DFT results

formula & space group & method & lowest ω$_{opt}$(Γ) (< 0 if imaginary) [cm^-1] \\
\hline
TiNb2CN2 & P-3m1 & PET-OMat-S (machine-learned potential) & 110.6 \\
tetragonal GeCS$_4$ & No. 82 & MACE-MPA-0 (machine-learned potential) & 100.4 \\